Simulation summary

O vacancy with 2 N in place of 2 O beside it near the interface of amorphous Al2O3 on amorphous InGaZnO4, in the amorphous InGaZnO4, 0.2 Å away from interface 1 by HSE06 hybrid DFT (remark: one site in one model; a metastable level; the defect moves or rebonds away from this site; includes a wider rearrangement of the stack; this method missed its lab check) → defect level (+3/+2) above EV of a-InGaZnO4 2.46 eV
model 2 of the a-SiO2/a-InGaZnO4 interface with a nearby O vacancy and added N, in the amorphous InGaZnO4, 0.5 Å away from interface 2 by r2SCAN meta-GGA (remark: one site in one model; the glass itself may hold the carrier; includes a wider rearrangement of the stack; the same calculation in HSE06 missed its lab check) → defect level (+2/-1) above EV of a-InGaZnO4 0.64 eV
vacant O site near the boundary between non-crystalline HfO2 and non-crystalline InGaZnO4, in the amorphous InGaZnO4, 1.0 Å away from interface 1 by HSE06 hybrid DFT (remark: one site in one model; one charge is only metastable; the glass itself may hold the carrier; includes a wider rearrangement of the stack; a lower structure may be missing; this method missed its lab check) → defect level (+2/0) above EV of a-InGaZnO4 3.50 eV